DFT-HSE06 gives an In vacancy near the pseudomorphic In0.5Ga0.5As/InP(001) interface (3.7-Å depth into InP relative to interface 1, bonded to 4 P atoms) (remark: one site in one model; one charge is only metastable; the defect moves or rebonds away from this site; this method missed its lab check) a trap energy ET − EV for the +1/0 transition, with respect to the In0.5Ga0.5As valence band of 0.71 eV, a thermodynamic transition level (+1/0), energy below the conduction band edge of In0.5Ga0.5As of -0.19 eV, a trap energy ET − EV for the +1/0 transition, with respect to the InP valence band of 1.17 eV, a thermodynamic transition level (+1/0), energy below the conduction band edge of InP of 0.15 eV, a trap energy ET − EV for the +1/-3 transition, with respect to the In0.5Ga0.5As valence band of 0.59 eV and a thermodynamic transition level (+1/-3), energy below the conduction band edge of In0.5Ga0.5As of -0.08 eV. DFT-r2SCAN gives an In vacancy near the interface of Al2O3 on In0.5Ga0.5As(110) (2.6 Å into the In0.5Ga0.5As from interface 2, the lower (110) face of In0.5Ga0.5As against Al2O3, at a site bonded to 4 As) (remark: one site in one model; one charge is only metastable; includes a wider rearrangement of the stack; the carrier is trapped on other atoms nearby; the defect moves or rebonds away from this site; not converged with the cell's size; a charge may be bound only by the small cell; an unsure charge correction; the same calculation in HSE06 missed its lab check) a trap energy ET − EV for the -2/-3 transition, with respect to the In0.5Ga0.5As valence band of 0.37 eV.